Crystal & Case & Theory & Remark & Result \\
\hline
amorphous GaZnO_x (Ga/Zn = 2/1) & Zn atom (bonded to 4 O; 3.75 Å from the defect) at an O vacancy (charge 0; the missing O was bonded to 2 Ga and 1 Zn; nearest metals Ga at 1.5 Å, Ga at 1.6 Å, Zn at 2.4 Å, Zn at 3.1 Å and Ga at 3.2 Å) & HSE06 on r²SCAN geometries & such values missed their lab check; a learned potential made the glass & quadrupole coupling C_Q of ⁶⁷Zn -24.7 MHz \\
the aqueous equilibrium [Ag(C3H4N2)(H2O)3]⁺ + C3H4N2 ⇌ [Ag(C3H4N2)2]⁺ + 3 H2O & ligand, in any protonation state: pyrazole & PBE0-D3(BJ)/SMD//B3LYP-D4 with no outer waters & the same calculation in ωB97M-V/SMD missed its lab check; the method's mean absolute error on like measurements is 10.0 log units & log10 of the binding constant at 25 °C 7.8 \\